Sc5Ga2Sn2 (space group Cmce) was studied in r²SCAN, where its formation enthalpy equals -0.7 eV per atom.
C₁₂H₇N₃OS (space group Cc) was studied in r²SCAN+rVV10, where its modulus of elasticity in shear equals 6.4 GPa, its Young's modulus (Y) equals 16.5 GPa, its Poisson coefficient equals 0.29, its density equals 1.52 g/cc, its bulk modulus B equals 12.6 GPa and its elastic anisotropy (universal index) equals 1.5.